MgZn2S3 (Cmc21) was studied in r²SCAN, where its band edge's slope at 300 K (conduction edge at a fixed lattice) equals -0.31 meV/K, its band edge's zero point shift (conduction edge at a fixed lattice) equals -65 meV and its band edge's shift at 300 K (conduction edge at a fixed lattice) equals -130 meV.